Simulation summary

[r²SCAN ΔSCF] amorphous InZnO_x (In/Zn = 1/2), O atom (neighbours In at 2.04 Å (which has 4 O), Zn at 2.05 Å (5 O), Zn at 2.06 Å (4 O), In at 2.20 Å (4 O); 2.32 Å from the defect) at an O vacancy holding one H (charge +1; as H on metal; the missing O was bonded to 4 In; nearest metals In at 1.9 Å, In at 2.2 Å, In at 2.5 Å, Zn at 2.9 Å and In at 2.9 Å) (remark: not checked against measurements; a learned potential made the glass; without the cell's charged background, about 0.2 eV higher per unit of positive charge): ΔBE(O 1s) relative to the O mean in the defect-free film = 0.40 eV
[r²SCAN+rVV10] Si0.5Ge0.5(100) slab with one Si-bound OH and one Ge-bound H per dimer, alternating between the two sides of the row, O atom (in C5H8O2; bonded to H and C; donating an H bond to O) of reacted acetylacetone (enol) (inserted into a surface Ge-Si bond), coverage = 0.82/nm2 (remark: one random arrangement of the alloy; other products may be lower): internuclear distance of the oxygen-hydrogen bond = 0.98 Å, internuclear distance of the oxygen-carbon bond = 1.35 Å, H···acceptor distance of the hydrogen bond donated to O = 1.79 Å, vertical position with respect to the top non-H surface atom prior to adsorption = 1.7 Å
[r²SCAN with semicore states] low-density a-InGaZnO4 (ρ = 5.53 g/cm³), Zn atom (bonded to 4 O at 1.92 to 2.02 Å), pristine structure from quench run 6 (remark: such values missed their lab check; a learned potential made the glass): C_Q(⁶⁷Zn) = 21.4 MHz
[r²SCAN+rVV10] a free-standing (210) film of 5 cation layers cut from antipolar orthorhombic (Pbca) HfO2, indexed on a 10.0 × 5.2 × 5.0 Å cell, bare (remark: not checked against measurements): mean cation q_Bader (cation layer 1 from the higher-E_vac face) = 2.58 e, mean cation q_Bader (cation layer 2 from the higher-E_vac face) = 2.65 e, mean cation q_Bader (cation layer 3 from the higher-E_vac face) = 2.66 e, mean cation q_Bader (cation layer 4 from the higher-E_vac face) = 2.64 e, mean cation q_Bader (cation layer 5 from the higher-E_vac face) = 2.58 e
[r²SCAN] interstitial B at the coincidence interface of C54 TiSi2(001) with bcc Ta(110), most stable site, one solute atom per 1.18 nm², matched at 6:15 surface cells, rotated by 10.7°, Ta strained by 1.6% and 0.2%, with a the shortest axis and c the longest (remark: an idealized interface, with no sites tried inside the Ta): distance from the B solute to the nearest Si atom = 1.97 Å, distance from the B solute to the nearest Ta atom = 2.21 Å, distance from the B solute to the nearest Ti atom = 2.41 Å, Bader partial charge of the B impurity atom = -2.22 e, V_Vor(B solute) = 10.2 Å³
[ωB97M-V/C-PCM//B3LYP-D4 with no outer waters] [Zr(C2H4NO2)(OH)3(H2O)](aq) + C2H5NO2(aq) = [Zr(C2H4NO2)2(OH)2(H2O)](aq) + H2O, ligand, in any protonation state: glycinate (remark: not checked against measurements, and ωB97M-V/SMD's mean absolute error on binding constants is 8.1 log units): log Keq at 25 °C = 5.3
[harmonic transition-state theory on rev-vdW-DF2] Si(CH3)2(OC(CF3)(CHC(CF3)(O)))* → Si(CH3)(OC(CF3)(CHC(CF3)(O)))* + CH3* on the Ru(0001) surface (remark: this method missed its lab check on barriers): log10 of the forward rate coefficient in s⁻¹ at 200 °C = 10.5, log10 of the forward rate coefficient in s⁻¹ at 300 °C = 10.9, log10 of the forward rate coefficient in s⁻¹ at 400 °C = 11.2, log10 of the reverse rate coefficient in s⁻¹ per surface site at 300 °C, for unit coverages of the reacting species = 5.8
[harmonic transition-state theory on optB88-vdW//rev-vdW-DF2] reaction MoCp(NH)* + H* → Mo(NH)* + CpH* on Mo/N-terminated β-Mo2N(001) (remark: the same calculation in rev-vdW-DF2 missed its lab check on barriers; the saddle is only one stage's, and another may be higher; the barrier may be too low, as DFT didn't follow the whole path; DFT didn't follow the whole path; the saddle is mainly another motion than the bond's breaking): log10 of the forward rate coefficient in s⁻¹ per surface site at 200 °C, for unit coverages of the reactants = -12.7, log10 of the forward rate coefficient in s⁻¹ per surface site at 300 °C, for unit coverages of the reactants = -8.2, log10 of the forward rate coefficient in s⁻¹ per surface site at 400 °C, for unit coverages of the reactants = -5.0
[RPBE//r²SCAN+rVV10] (2×1) Si(100) with one fluorine atom chemisorbed on each atom of the surface dimers, etch step (*O)(*Si)(*SiF)SiF + HF(g) → (*O)(*Si)SiF2 + *SiHF (HF breaking the Si-Si dimer bond; O inserted in one of its back bonds), 1.18 nm² surface cell (remark: not checked against measurements): E_ads = E(surface + reactant) − E(surface) − E(reactant) = 0.02 eV, reaction energy from separated reactants to product = -1.28 eV
[rev-vdW-DF2] H-transfer step from adsorbed NH2NH to the Mo(321) surface, NH2NH* → NHNH* + H* (remark: not checked against measurements): reaction energy with each species adsorbed separately = -0.76 eV
[ωB97M-V//ωB97X-D3(BJ)] gaseous FeI, name: iron monoiodide (remark: a ground state's spin is unsure): contribution of iron 4s atomic orbitals to the molecular orbital that loses an electron on vertical ionization = 66 %, contribution of iodine 5p atomic orbitals to the molecular orbital that loses an electron on vertical ionization = 20 %, proportion of the orbital losing an electron on vertical ionization that is not described by the free atoms' occupied shells = 11 %, root-mean-square orbital radius r_rms of the electron removed by vertical ionization = 2.0 Å
[PBE0-D3(BJ)//ωB97X-D3(BJ)] gaseous nBuSH, name: 1-butanethiol (remark: not checked against measurements; the ion is at best metastable): adiabatic electron affinity for forming the anion as weakly bound fragments = -0.58 eV, vertical detachment energy (VDE) of the anion as a loosely bound fragment complex = 2.39 eV